First-principles data

- chalcopyrite AlAgSe$_{2}$: HSEsol computed E$_{g}$ (direct) 2.131 eV, directionally averaged hole effective mass (harmonic mean) 0.447 m_e; vs measured: band gap 2.55 eV (chalcopyrite)
- IrFeCaGe$_{2}$ (F222), I$\bar{4}$m2 ordering: DFT-r2SCAN cell volume per atom 17.6 A^3/atom
- Zn$_{2}$SbFe$_{3}$O$_{8}$ (R$\bar{3}$m): optPBE-vdW E$_{form}$ -1.45 eV atom⁻¹
- NiCo$_{3}$Ta$_{2}$Si$_{6}$ (R3m): MS0 density of electronic states g(E) within roughly 0.4 eV on either side of the Fermi level 0.336 states/eV per atom
- Pb$_{3}$GeS$_{3}$Se (R3m): optB88-vdW computed E$_{g}$ (direct) 0.496 eV
- C5FeO5 (C2/c): DD-r²SCANH computed VBM–CBM gap 6.83 eV
- GeS$_{2}$ (I$\bar{4}$2d), -3% [001] uniaxial strain: DFT-HSE06 computed VBM–CBM gap 3.80 eV; vs measured: unstrained GeS2 (amorphous): optical gap 3.15 eV
- Xe (Fm$\bar{3}$m): rVV10 median photon energy hν for optical transitions 9.491 eV, energy relative to the body-centred cubic (bcc) structure -10.65 meV per atom
- Al$_{3}$CuPt$_{4}$ (P2/m), in the Ag$_{4}$CuAl$_{3}$ lattice: DFT-PBEsol density of electronic states g(E) within roughly 0.2 eV on either side of the Fermi level 0.324 states/eV per atom, arithmetic mean of the Voigt and Reuss shear moduli 44.69 GPa, VRH Young's modulus 119.2 GPa, ν$_{VRH}$ 0.333, longitudinal sound speed in the polycrystalline material 3.794 km s⁻¹, shear sound speed (polycrystalline) 1.897 km s⁻¹
- HfOI$_{2}$ (R3m): rev-vdW-DF2 median photon energy hν for optical transitions 4.553 eV
- Cd$_{2}$Pb$_{4}$Te$_{5}$Se (C2/m), -3% (001) biaxial strain: DFT-r2SCAN distance from lead to the furthest atom in its first coordination sphere 3.300 Å, ε$_{zz}$ (z normal to the (001) plane) 3.063 %
- Sn$_{2}$NaAs$_{2}$ (R$\bar{3}$m), -0.75% [1$\bar{1}$00] uniaxial strain: DFT-PBEsol density of electronic states g(E) within roughly 0.2 eV on either side of the Fermi level 0.327 states/eV per atom, total energy per atom referenced to zero strain 0.298 meV per atom, uniaxial stress (+ tensile, − compressive) -0.492 GPa
- TlMnF3 (Pm-3m), +1% uniaxial strain along [001]: mBJ maximum spin magnetic moment on a single atom 4.603 μ_B; vs measured: unstrained TlMnF3 (cubic perovskite, Pm-3m): ordered moment 4.9 μB (for Mn, 4.2 K, neutron diffraction)
- MnFePtNi (P4mm): DFT-PBEsol (remark: not the ground state) cell volume per atom 12.8 A^3/atom
- InCuCo$_{3}$Sb (P3m1): N12 E$_{form}$ -0.09 eV atom⁻¹
- Zn$_{6}$RuIrLa$_{8}$ (Cmmm), pressurized to 3 GPa: DFT-r2SCAN cell parameter a 7.269 Å, length of lattice vector b 14.65 Å, lattice constant c 7.262 Å, ρ 7.713 g/cc, average nearest-neighbor distance 3.127 Å, minimum first-shell distance around Ru 3.117 Å
- AlCo$_{3}$Nb$_{2}$ (P4/mmm): PET-OMat-S (machine-learned potential) lowest zone-center optical phonon frequency (negative if imaginary) 101.4 cm^-1
- ordered NiGe$_{0.5}$Si$_{0.5}$ (P4/nmm): DFT (LDA) density of electronic states g(E) within roughly 0.2 eV on either side of the Fermi level 0.292 states/eV per atom
- In$_{2}$CaS$_{4}$ (R3m): r²SCAN+D3(BJ) (remark: doubtful) directionally averaged hole effective mass (harmonic mean) 1.747 m_e
- Nb4W2RuCu (R-3m): DFT-HSE06 cell volume per atom 16.1 A^3/atom
- Ba3SrRh2O9 (P-3m1), at 3 GPa: DFT-r2SCAN volume change -3.074 %
- MoBaAsO$_{6}$ (P$\bar{3}$1c): DFT-PBEsol (remark: doubtful) E$_{form}$ -2.10 eV atom⁻¹
- Sr3N2 (P-3m1): DFT-HSE06 cell volume per atom 24.5 A^3/atom
- Sn$_{2}$TiO$_{6}$ (P$\bar{3}$1m): RPA@r²SCAN E$_{form}$ -2.20 eV atom⁻¹
- ZrIrCuIn (F-43m): DFT-r2SCAN compression modulus 166 GPa
- BaS (P6$_{3}$/mmc): DFT-PBEsol elastic stiffness c33 101.7 GPa, elastic stiffness c44 26.72 GPa, ν$_{VRH}$ 0.281, longitudinal sound speed in the polycrystalline material 4.105 km s⁻¹, shear sound speed (polycrystalline) 2.266 km s⁻¹, elastic Debye temperature θ$_{D}$ 238.5 K
- Ga$_{3}$PtCd$_{3}$Ge$_{2}$ (P$\bar{6}$2m): DFT-r2SCAN cell volume per atom 19.1 A^3/atom
- Al$_{2}$STe$_{2}$ (Imm2): r²SCAN+D3(BJ) electron band mass 0.35 m_e
- La2Pt (Pnma): DFT-r2SCAN cell volume per atom 28.9 A^3/atom
- Mg$_{2}$PbCuO$_{4}$ (Pmm2): DFT (LDA) magnetic moment 0.00 Bohr magnetons per atom
- Rh$_{3}$Ti (Pm$\bar{3}$m): DFT-PBEsol avg. Fermi velocity v$_{F}$ 4.046 10⁵ m/s
- Os$_{2}$YGeP (I4mm): DFT-r2SCAN ρ 11.38 g/cc, average nearest-neighbor distance 2.514 Å, cell parameter a 4.157 Å, lattice constant c 9.683 Å, avg. NN distance at the Os site (4 neighbors) 2.394 Å